Calculated properties

DFT (r2SCAN) predicts that Y₂Pt₄Ga₃Si (#115) has a density of states within about 0.4 eV of the Fermi level of 0.406 states/eV per atom.

r²SCAN+SOC gives GeSi₈C (#44) a density of states within about 0.4 eV of the Fermi level of 0.043 states/eV per atom.

hybrid DFT (HSE06) gives L21 Zr₂TiAl a net magnetic moment of 0.66 μB/atom.

DFT-PBEsol gives platinum incorporated on the aluminum sublattice in Ta₃AlC₂ MAX phase (site fraction 1/8) a density of states within about 0.4 eV of the Fermi level of 0.334 states/eV per atom.

r²SCAN+SOC predicts that a GeSiCSn(100) slab (#25) (16.2 Å thick layer) has a density of states within about 0.2 eV of the Fermi level of 0.115 states/eV per atom.

DFT (r2SCAN) predicts that Ta substituting for Ti in TiNb6Ga (Amm2) (1 in 4) has a substitution energy of 0.17 eV.

PET-OMAD-S (machine-learned potential) predicts that Ba₃Zn₂Sn₂Pb₂ (#8) has a bulk modulus of 32 GPa.

MACE-MPA-0 (machine-learned potential) predicts that TiW2Mn (F-43m) has a formation energy of -0.11 eV/atom.

HISS gives a TlCrVI₆(11-20) slab (#149) (3.5 Å thick layer) a net magnetic moment of 0.67 μB/atom.

hybrid DFT (HSE06) gives Zn₄Se₂STe (#121) a volume of 23.6 Å³/atom.

DFT (r2SCAN) gives PdNi₅Te₄Se₄ (#44) a density of states within about 0.4 eV of the Fermi level of 0.588 states/eV per atom and an energy of mixing from PdNi5Se8 and PdNi5Te8 in the F-43m structure of 19.02 meV/atom.

TM predicts that iodine incorporated on the chlorine sublattice in K₄MnCl₆ (potassium hexachloromanganate(II)) (#229) (site fraction 1/18) has a net spin moment of the cell of 15 μB and a largest spin moment on one atom of 4.465 μB.